Calculations on Sc3H2FBr3I3 [Cm] with HSE06+D3(BJ) yield a shear modulus (Hill average) of 20.42 GPa, a Young's modulus (Hill average) of 51.75 GPa, a highest zone-centre vibration of the computed cell of 1044 cm⁻¹, an energy of mixing from ScHBrI and ScFBrI in the R3m structure of 0.238 meV/atom and a Poisson's ratio (Hill average) of 0.267.